DFT-r2SCAN gives the (1 0 0) face of Gd₂NiPtO₆ (space group P2₁/c) a γ_surf of 1.64 J/m2. DFT-r2SCAN predicts that the (1 0 2) face of ScWB₄ (space group Immm) has a γ_surf of 2.27 J/m2.